r2SCAN run on SrCa2Pt8Pd (space group #12), point defect Vac_Pt^0 (7-fold site), 36-atom host supercell, chemical potentials taken from the elemental phases finished: defect formation energy = 2.03 eV
r2SCAN run on AuAgF6 (space group #149), point defect Ag_i^0, 24-atom host supercell, chemical potentials taken from the elemental phases finished: defect formation energy = -0.81 eV
PET-OMAD-S (machine-learned potential) run on Ru2RhPt (space group #99), point defect Vac_Ru^0 (next to 4 Rh and 8 Ru), 32-atom host supercell, chemical potentials taken from the elemental phases finished: defect formation energy = 2.73 eV
SOGGA run on Ga4AlAs4Sb (space group R3m), neutral Al-on-Ga antisite (site 4 of 4), 30-atom cell, from the pure elements (remark: doubtful: it includes the strain energy of another functional's geometry) finished: defect formation energy = -0.12 eV
PET-MAD-S 1.6+D3(BJ) (machine-learned potential) run on MgHgSe2 (space group P1), neutral Se vacancy (site 2 of 4), 32-atom cell, from the pure elements finished: defect formation energy = 1.87 eV
LDA run on Mg2NiAg (space group #225), point defect Vac_Ni^0, 32-atom host supercell, chemical potentials taken from the elemental phases finished: defect formation energy = 0.20 eV
LDA run on Au2In2SnBi (space group #160), point defect Bi_In^0 (4-fold site), 24-atom host supercell, chemical potentials taken from the elemental phases (remark: doubtful: it includes the strain energy of another functional's geometry) finished: defect formation energy = 0.43 eV
PET-OMat-S (machine-learned potential) run on Ba2Au4Zn3Ga (space group #115), point defect Au_Zn^0 (5-fold site), 30-atom host supercell, chemical potentials taken from the elemental phases finished: defect formation energy = -0.09 eV